formula  system  functional  remark  result
Si(100)-(2×1), with one F on each dimer atom  etch step F2(g) → F (on a further Si) + F (on the site's neighbour Si and the site's own Si), with the surface's Si-Si (the named bond) parted (the first reaction of F2 near the Si-Si back bond of (*Si)2(*SiF)SiF; biaxially strained by -2%), 1.14 nm² cell  r2SCAN+rVV10  this method missed its lab check on barriers; another bond may react more easily  activation energy Ea with respect to the adsorbed reactant state 0.00 eV; energy of the transition state with respect to the infinitely separated reactants -0.22 eV; reverse activation energy 5.55 eV; overall forward barrier (maximum energy rise between any two states in reaction order) 0.00 eV
α-cristobalite SiO2(101) with 4.9 single silanols per nm²  reaction O-H* + B(NMe2)3 → O-B(NMe2)2* + HNMe2 (first ligand exchange), 1.63 nm² cell  rev-vdW-DF2//r2SCAN+rVV10  r2SCAN+rVV10 missed its lab check on barriers; a lower path may exist  reaction barrier with respect to the adsorbed initial state 0.47 eV; barrier height measured from the separated reactants -0.29 eV; reverse barrier height measured from the adsorbed product state 0.29 eV; overall Ea (max. rise from any state to a later state, incl. desorption) 0.47 eV
β-Si3N4(0001) with surface densities of 6.0 NH2/nm² and 6.0 NH/nm²  etch step (*N)2SiF2 + HF(g) → (*N)SiF3 + *NH (HF breaking the Si-N back bond; once the site has reacted with 1 HF; the site also has a dative bond to *NH2), cell area 1.50 nm²  ωB97M-V//r2SCAN+rVV10  r2SCAN+rVV10 missed its lab check on barriers; a higher saddle may lie on the way  energy barrier from the adsorbed state 1.09 eV; ETS − E_separated reactants 0.34 eV; reverse activation energy 1.30 eV
hydrogen-passivated Si0.5Ge0.5(100)-2×1 surface with a single H bonded to every dimer atom  etch step (*Ge)(*Si)Ge(OH)2 + H2O(g) → (*Ge)Ge(OH)3 + *SiH (H2O breaking the Ge-Si back bond; once the site has reacted with 1 H2O), at the Ge that loses its 2.40 Å bond, starting from O at 1.79 and 1.80 Å, Si at 2.40 Å and Ge at 2.44 Å, 1.22 nm² surface cell  HSE06-D3(BJ)//r2SCAN+rVV10 with a ωB97M-V cluster correction  r2SCAN+rVV10 missed its lab check on barriers; one random arrangement of the alloy  activation energy Ea with respect to the adsorbed reactant state 1.77 eV; energy of the transition state with respect to the infinitely separated reactants 1.32 eV; reverse activation energy 1.35 eV
unpassivated InAs(110) surface  etch step (*As)2(*AsH)InBr → the surface without it + InBr(g) (InBr leaving; once the site has reacted with 1 HBr), cell area 1.57 nm²  RPBE//r2SCAN+rVV10  not checked against measurements; the saddle covers only part of the step  reaction barrier 1.68 eV; overall activation barrier including product desorption (maximum energy increase from any state to a subsequent one) 1.68 eV
(100) facet of LiF  ligand transfer F* + WCl6 → Cl* + WFCl5, which hands Cl to a top Li atom (originally bonded to 5 F), cell area 1.18 nm²  HSE06-D3(BJ)//r2SCAN+rVV10  r2SCAN+rVV10 missed its lab check on barriers; a higher saddle may lie on the way; a lower path may exist  energy barrier from the adsorbed state 1.19 eV; ETS − E_separated reactants 0.42 eV; activation energy of the reverse reaction, measured from the adsorbed products 1.29 eV; overall activation barrier including product desorption (maximum energy increase from any state to a subsequent one) 1.19 eV
chlorine-passivated germanium (110) surface  reaction PH3(g) + Cl* → PH2* + HCl(g) (exchange with a surface group; the two bonds swap partners) at a surface Ge atom, surface supercell of 1.36 nm²  ωB97M-V//r2SCAN+rVV10 with a CCSD(T) cluster correction  not checked against measurements; includes the strain of a crowded layer  energy barrier measured from the adsorbed state 2.18 eV; ETS − E(separated reactants) 1.98 eV; reverse reaction barrier relative to the adsorbed product state 2.22 eV; effective energy barrier including the desorption step (largest climb from any state to any later state) 2.18 eV
amorphous-phase GeSe2  reaction Se-Se + CH3OH → Se-OCH3 + H-Se of one molecule with one Se-Se bond, d(Se–Se) = 2.34 Å for a single typical bond, attacked Se: 1 Se, 1 Ge, leaving Se: 1 Se, 1 Ge, 98° to the bond  rev-vdW-DF2 on r2SCAN+rVV10 geometries  barely checked against measurements; a learned potential made the glass; other bonds change too; probably about 0.2 eV too low, to judge by coupled cluster on molecules  activation energy Ea from the lowest-energy pre-reaction state at the bond 2.12 eV
fluorinated rutile TiO2(110), with 5.2 terminal F and 5.2 bridging F per nm²  etch step *TiF + HCl(g) → *TiF-Cl + H (on 1 O) (HCl splitting its H-Cl bond), 1.15 nm² cell  HSE06-D3(BJ)//r2SCAN+rVV10  not checked against measurements; sensitive to the slab's thickness; the surface is metastable, as it has a lower form  energy barrier from the adsorbed state 1.74 eV; ETS − E_separated reactants 1.49 eV; reverse activation energy 0.27 eV; largest cumulative energy rise between any state and a later one on the reaction pathway 1.74 eV
amorphous-phase GeO2  reaction Ge-O + HCl → Ge-Cl + H-O of one molecule with one Ge-O bond, at the bond giving the lowest saddle point located  rev-vdW-DF2 on r2SCAN+rVV10 geometries  barely checked against measurements; a learned potential made the glass; probably about 0.2 eV too low, to judge by coupled cluster on molecules; a higher saddle may lie on the way  activation energy Ea from the lowest-energy pre-reaction state at the bond 0.44 eV
clean InP(001)-2×4 reconstruction with mixed dimers  reaction GeH4(g) → GeH3* + H* (dissociative adsorption; GeH3 goes to the In atom and H to the P atom) at the two atoms of one dimer (bare In and bare P), simulation cell of area 2.77 nm²  HSE06-D3(BJ)//r2SCAN+rVV10  r2SCAN+rVV10 missed its lab check on barriers  reaction barrier with respect to the adsorbed initial state 1.06 eV; barrier height measured from the separated reactants 0.64 eV; reverse activation energy 1.62 eV; overall barrier Eb (biggest climb from any state to a downstream state in the energy diagram) 1.06 eV
(111) facet of CdF2  ligand transfer F* + SiHCl(CH3)2 → Cl* + SiHF(CH3)2, which hands Cl to a top Cd atom (originally bonded to 7 F), cell area 1.50 nm²  HSE06-D3(BJ)//r2SCAN+rVV10  r2SCAN+rVV10 missed its lab check on barriers  energy barrier from the adsorbed state 0.22 eV; ETS − E_separated reactants -0.33 eV; activation energy of the reverse reaction, measured from the adsorbed products 1.30 eV
3C-SiC(001)-2×1, otherwise covered with H  reaction H(g) + NH2* → NH* + H2(g) (abstraction by a radical) at a surface Si atom, Si-H at a neighbouring site, 1.52 nm² periodic surface cell  RPBE//r2SCAN+rVV10  r2SCAN+rVV10 missed its lab check on barriers; an electron probably moves on adsorption; the surface has already gained unpaired spins  energy barrier measured from the adsorbed state 0.92 eV
hydroxylated β-Ga2O3(010), with 5.8 terminal OH and 5.8 bridging OH per nm²  reaction O-H* + SiH3(NiPr2) → O-SiH3* + HNiPr2 (first ligand exchange), 1.37 nm² cell  RPBE//r2SCAN+rVV10  r2SCAN+rVV10 missed its lab check on barriers; other bonds change too  reaction barrier with respect to the adsorbed initial state 0.50 eV; barrier height measured from the separated reactants 0.90 eV; reverse barrier height measured from the adsorbed product state 1.03 eV; overall Ea (max. rise from any state to a later state, incl. desorption) 0.90 eV
amorphous ZnSnO3  reaction Sn-O + H2 → Sn-H + H-O of one molecule with one Sn-O bond, at one 1.96 Å bond picked for a low transition state, with the attacked Sn bonded to 5 O, and the leaving O to 2 Zn and 1 Sn at angles of 104° and 124° to the bond  rev-vdW-DF2 on r2SCAN+rVV10 geometries  barely checked against measurements; a learned potential made the glass; probably about 0.2 eV too low, to judge by coupled cluster on molecules; the search is unsure in glasses with a metal; reducing the cations instead may be far more favourable; the attacked bond doesn't fully break; a higher saddle may lie on the way  activation energy Ea from the lowest-energy pre-reaction state at the bond 0.33 eV
otherwise clean GaAs(111)A-2×2  reaction AsH2C(CH3)3(g) + CH3* → AsHC(CH3)3* + CH4(g) (exchange with a surface group; the molecule's H atom bonds to the surface group's C atom, and the rest of the molecule stays on the surface) at a surface Ga atom, a neighbouring As bears H, 1.66 nm² cell  r2SCAN+rVV10  not checked against measurements  energy barrier measured from the adsorbed state 1.11 eV; ETS − E(separated reactants) 0.20 eV; reverse reaction barrier relative to the adsorbed product state 1.41 eV